DFT results

tetragonal intermetallic SrNi₄Au₈ (space group I4/mmm) / DFT (r2SCAN) / dNN(Ni–Ni): 2.62 Å / closest Ni–Au contact distance: 2.64 Å / closest Sr–Au contact distance: 3.08 Å